Calculated properties

| Crystal | Space group | Case | Functional | Electron work function [eV] |
|---|---|---|---|---|
| ScPtGa | Pnma | (201) surface | r²SCAN | 3.76 |
| Pb4PdCs3 | No. 59 | (100) surface plane | r²SCAN | 2.65 |
| FeMn3 | No. 166 | (01-15) surface plane | r²SCAN | 4.27 |
| WKO3 | No. 221 | (310) surface plane | r²SCAN | 3.26 |
| NiWB | No. 62 | (112) surface plane, no spin | r²SCAN | 4.99 |
| Ca3CuNi2N3 | Cccm | (001) surface | PBEsol | 1.93 |
| half-Heusler SnInLi | No. 216 | (310) surface plane | r²SCAN+rVV10 | 4.08 |
| Fe4SiAs3 | No. 194 | (11-20) surface plane | r²SCAN | 4.90 |
| FePt2Cu | P4/mmm | (102) surface | r²SCAN | 5.04 |
| W2Ta2TiB4C3 | No. 187 | (11-20) surface plane | r²SCAN | 4.61 |
| WOs3 | P63/mmc | (0001) surface | r²SCAN | 4.99 |
| Ni2Nb3Si3 | No. 63 | (130) surface plane, no spin | r²SCAN | 4.56 |
| ReV8Ge | No. 10 | (10-2) surface plane | PBEsol | 4.32 |
| Ga2Co2Fe2NbZr | No. 115 | (111) surface plane | r²SCAN+rVV10 | 3.96 |
| NpN2 | No. 225 | (111) surface plane | r²SCAN | 5.36 |
| hexagonal MnSb | - | (21-30) surface plane | r²SCAN | 4.47 |
| ZnAu | No. 198 | (210) surface plane | r²SCAN | 4.42 |
| GaCr | No. 62 | (010) surface plane | r²SCAN | 4.43 |
| AlMn3Ti2 | No. 12 | (021) surface plane | r²SCAN | 4.05 |
| Ti3Cu4S6 | No. 11 | (100) surface plane | r²SCAN | 4.82 |
| CoFeMn | No. 164 | (10-13) surface plane | r²SCAN | 4.39 |
| Pt3Zr5C | No. 193 | (10-10) surface plane | r²SCAN | 4.25 |
| W7Ti | No. 123 | (112) surface plane | r²SCAN | 4.81 |
| Sn4Pd3Co2Ti4 | No. 137 | (100) surface plane | r²SCAN | 4.33 |